Simulation summary

| compound | space group | system | functional | remark | result |
|---|---|---|---|---|---|
| the reaction SiCl2(CH3)2* → SiCl2CH3* + CH3* on Ru(0001) | - | - | optB88-vdW//rev-vdW-DF2 | the same calculation in rev-vdW-DF2 missed its lab check; the path may rise further; only an estimate, as no saddle converged; further bonds break past the saddle | activation energy from the adsorbed reactant 0.27 eV; energy of the activated complex relative to the reactant in the gas phase -0.50 eV |
| an O vacancy with added H near the interface of amorphous SiO2 on amorphous InGaZnO4 | - | 5.6 Å into the amorphous SiO2 from interface 1 | TASK | one site in one model; one charge is only metastable; the passivant doesn't stay bonded at the defect; an unsure charge correction; its depth differs with its charge; the same calculation in HSE06 missed its lab check | trap energy E_T − E_V for the +3/+2 transition, with respect to the a-InGaZnO4 valence band 2.54 eV |
| perovskite CaHfO3 | - | (110) film at -2% biaxial strain, space group Pnma | r2SCAN+rVV10 | not checked against measurements | average Ca bond length 2.429 angstrom; minimum bond length around Ca 2.291 angstrom; effective coordination number of Ca 6.5; greatest distance of any Ca atom from its ideal site 0.32 angstrom; average Hf bond length 2.072 angstrom; minimum bond length around Hf 2.055 angstrom |
| gas-phase dissociative ionization e⁻ + chd → C6H7⁺ (SMILES [CH]1C=CC=CC1) + H + 2 e⁻ | - | parent molecule: 1,3-cyclohexadiene | CCSD(T)//ωB97X-D3(BJ) | - | 0 K thermochemical limit for the reaction 10.01 eV |
| gas-phase ion-pair formation e⁻ + Ge(NHMe)(NEtMe) → Ge(NEtMe)⁻ + NHMe⁺ (rearranged) + e⁻ | - | - | ωB97M-V//ωB97X-D3(BJ) | not checked against measurements; a ground state's spin is unsure | 0 K thermochemical limit for the reaction 8.95 eV |
| clean Ir(111) | - | O atom (bonded to C and Al, and to Ir of the surface) of intact adsorbed AlMe2(OiPr), coverage = 0.98/nm2 | r2SCAN ΔSCF on r2SCAN+rVV10 geometries | its lab check passed, but had no case like this; partly dissociated, with a bond stretched by over 18% | O 1s BE (vs. E_F, one-point calibration to experiment) 531.03 eV |
| wurtzite GaN | - | H–H defect pair (H_i–H_i), global-minimum configuration found for each charge state | DFT (r2SCAN) | the pair may not be bound; not checked against measurements | transition level (+2/0) above E_v 1.21 eV; pressure coefficient of the (+2/0) transition level relative to the valence band maximum -24 meV/GPa; pressure coefficient of the (+2/0) transition level relative to the conduction band, as depth below the CBM 60 meV/GPa |
| pristine (010) facet of β-phase Ga2O3 | - | etch step HF(g) → F (on 1 Ga) + H (on 1 O) (HF splitting its H-F bond, starting over Ga and O), 1.37 nm² surface cell | HSE06-D3(BJ)//r2SCAN+rVV10 | not checked against measurements; the surface is metastable, as it has a lower form | ΔE_rxn from isolated reactants to product -2.03 eV; energy of the same dissociation (from the separated reactants to its lowest product found, which may be bonded otherwise than in the equation) -2.33 eV |
| Ta | Im-3m, #229 | migration of the C interstitial, path: the lowest for long-range travel | RPBE | the same calculation in PBEsol missed its lab check | volume of migration, defined as +∂E_m/∂p 1.2 Å³; biaxial strain sensitivity of the activation energy for migration, (110) plane, tension positive, signed minimum over orientations -38 meV/%; highest slope of migration energy vs. tensile biaxial strain in the (110) plane among hop orientations 34 meV/%; (∂E_m/∂ε)_min over orientations, uniaxial stress along [100], tension positive -36 meV/%; maximum strain derivative of the migration barrier over orientations, uniaxial stress along [100] (tensile strain positive) 62 meV/% |
| gas-phase ion-pair formation e⁻ + RhMe(CO)2 → Rh(CO)2⁺ + CH3⁻ + e⁻ | - | - | B2GP-PLYP-D3(BJ)//ωB97X-D3(BJ) | not checked against measurements; a ground state's spin is unsure | 0 K thermochemical limit for the reaction 10.31 eV |
| TiC (titanium carbide) | Fm-3m, #225 | Si diffusion via vacancies, occupying the C lattice site, associated with a missing C atom | HSE06 on r2SCAN geometries | not checked against measurements; a hybrid on so coarse a k-mesh is unreliable in a metal; activation energies built on it missed their lab check | 3D migration barrier 2.13 eV |
| the reaction Al(CH3CH(CH2)CH3)(iPr-amd)* → Al(iPr-amd)* + CH3CH(CH2)CH3* on Al-terminated θ-CuAl2(001) | - | iPr-amd: N,N'-diisopropylacetamidinate | rev-vdW-DF2 | this method missed its lab check; the saddle has no imaginary mode on a rigid slab | activation energy from the adsorbed reactant 0.79 eV |